Simulation summary

- MgV2F6 [P2_1]: r²SCAN+U theoretical band gap 2.75 eV
- HfPdSb [F-43m]: DFT-PBE magnetic moment 0.00 μB per atom